DFT results

Ba2Ti2N3F3 in Cm, +1.6% biaxial strain in the (010) plane
functional: DFT (PBE)
first-shell F bond distance (max.): 2.148 Å
ε_⊥ (normal to the (010) plane): -0.588 %

Ba2CuCrF8 in No. 69
functional: DFT (PBE)
first-shell F bond distance (max.): 1.962 Å